Calculated properties

Within r²SCAN ΔSCF, an O atom (neighbours Zn at 1.98 Å (which has 4 O), Zn at 1.99 Å (4 O), Zn at 2.02 Å (4 O), In at 2.07 Å (5 O)) in amorphous InGaZnO4 of low density (4.75 g/cm³) (defect-free, quenched sample 5) (remark: not checked against measurements; a learned potential made the glass) is found to have a ΔBE(O 1s) relative to the O mean in the defect-free film of 0.21 eV.
Within transition-state theory on RPBE, a single Al adatom at a B step (with a triangular microfacet) of Co(0001) (remark: the same calculation in r2SCAN+rVV10 missed its lab check on barriers) is found to have a k_hop,down per path (T = 25 °C) of 450 s⁻¹, a k_hop,down per path (T = 100 °C) of 41000 s⁻¹, a k_hop,down per path (T = 250 °C) of 7.3e+06 s⁻¹ and a k_hop,down per path (T = 400 °C) of 1.3e+08 s⁻¹.
Within r²SCAN+rVV10, rutile-structured TiO₂ with Er-for-Ti and F-for-O substitutions (1 and 1, respectively, per 8-f.u. supercell) (minimum-energy configuration among those examined, no residual stress, sp. gr. Cm) (remark: not checked against measurements; 4f levels left out) is found to have an O-projected weight of the valence band edge of 0.97 and a fractional contribution of titanium to the conduction band edge of 0.95.
Within transition-state theory on rev-vdW-DF2//r²SCAN+rVV10, the reaction O-H* + HfCl4 → O-HfCl3* + HCl at a full inhibitor layer of methanesulfonic acid (bound by MeSO3H + OH* → CH3SO3* + H2O; 4.2 per nm²), less one molecule per cell, on non-crystalline HfO₂ with 6.7 surface OH groups per square nanometer (at a gas pressure of 10 Pa, in a 1.19 nm² simulation cell) (remark: not checked against measurements; one patch of a glass that a learned potential made; the reference layer relaxed to a lower form; with estimated vibrations) is found to have a log10 of the net rate per site in s⁻¹ at 150 °C, ignoring competing reactions of 2.2, a log10 of the net rate per site in s⁻¹ at 250 °C, ignoring competing reactions of 1.6 and a log10 of the net rate per site in s⁻¹ at 350 °C, ignoring competing reactions of 1.3.
the gas-phase reaction Si(CH3)3(N(C(CH3)(NCH3))(CH3)) → Si(CH2)(CH3)(N(C(CH3)(NCH3))(CH3)) + CH4 was studied in ωB97M(2)//PBE0-D3(BJ) (remark: not checked against measurements), where its ΔH_rxn at 298 K equals 169.9 kJ/mol.
Within RPBE//rev-vdW-DF2, WCl₅(g) + 9/2 SiH₃CH₃(g) → WSi₂(s) + 5/2 SiCl₂(g) + 27/4 H₂(g) + 9/2 CH₃(g) (remark: this method missed its lab check, putting depositions too far uphill) is found to have an electronic energy change of the reaction, ΔE of 8.62 eV, a free energy change of the reaction at 200 °C, 1 bar of each gas of 2.75 eV, a free energy change of the reaction at 300 °C, 1 bar of each gas of 1.70 eV and a free energy change of the reaction at 400 °C, 1 bar of each gas of 0.64 eV.
SiMe3Cl adsorbed on amorphous SiO2 with 4.1 OH per nm² (coverage 0.69 per nm², intact) was studied in RPBE-D3//r²SCAN+rVV10 (remark: the same calculation in r2SCAN+rVV10 missed its lab check; one small patch, and a learned potential made the glass; the surface is metastable, as it has a lower form), where its adsorbate binding energy E_b (more negative = stronger binding) equals -0.84 eV.
polar orthorhombic (Pca21) HfO2 with La on 6.25% of the cation sites and Ta on 6.25% of the cation sites (stress-free, one quasi-random Hf28La2Ta2O64 cell) was studied in HSE06 (remark: not checked against measurements), where its direction-averaged optical permittivity equals 4.46.
Mo(NH₂)F₃* rearrangement to Mo(HF)(NH)F₂* over Mo/N-terminated β-Mo₂N(001) was studied in r²SCAN+rVV10//rev-vdW-DF2 (remark: the same calculation in rev-vdW-DF2 missed its lab check; may include the slab's own magnetism; only an estimate, as no saddle converged), where its transition-state energy relative to the adsorbed reactant equals 2.61 eV.
F on N's site next to P on N's site in wurtzite GaN in P63mc (charge +2, atom: P with 4 Ga at 2.18 to 2.23 Å, part of the defect) was studied in PBEsol ΔSCF on r²SCAN geometries (remark: such values missed their lab check, which had only other elements), where its P 2p binding energy minus that of phosphorus substituting for gallium in charge state +2 equals -4.76 eV.
Within HSE06, a substitutional Zn impurity (ZnSi) in diamond cubic silicon in Fd-3m (charge -1, spin 1/2, about Cs symmetry, nucleus: Si with 4 Si at 2.36 Å, 7.73 Å from the atom with the most spin, mean of 2 alike) is found to have a site spin magnetisation (Voronoi-cell integration) of 0.012 electrons, a net s-electron spin within the atom's projector augmented-wave sphere of 0.001 electrons, a p-orbital spin population in the atom's PAW sphere of 0.005 electrons and a N_d↑ − N_d↓ in the atom's PAW sphere of 0.001 electrons.
the K + Lu system (two neutral atoms in free space) (lowest state found, referenced to the free atoms) was studied in scalar-relativistic LDA (remark: not checked against measurements), where its interaction energy at a separation of 2.2 Å equals 1.743 eV, its interaction energy at a separation of 2.4 Å equals 0.828 eV, its interaction energy at a separation of 2.6 Å equals 0.312 eV, its interaction energy at a separation of 2.8 Å equals 0.025 eV, its interaction energy at a separation of 3 Å equals -0.109 eV and its interaction energy at a separation of 3.25 Å equals -0.332 eV.